[DFT (LDA)] NaBaInGa₂P₄ (No. 111) (remark: doubtful: it includes the strain energy of another functional's geometry): excess enthalpy over a mechanical mixture of P4̄3m NaBaIn₃P₄ and P4̄3m NaBaGa₃P₄ = -17.04 meV atom⁻¹